r²SCAN+DMFT at 600 K with a fixed double counting, paramagnetic, with an assumed rate for phonons run on Dy5Co2Au (I4/mcm, tetragonal) (remark: with mostly assumed scattering) finished: resistivity at 600 K by DMFT = 106 μΩ cm, Seebeck coefficient at 600 K by DMFT = 2.2 μV/K
r2SCAN run on Sc2GeO5 (C2/c, monoclinic) finished: volume = 12.5 Å³ per atom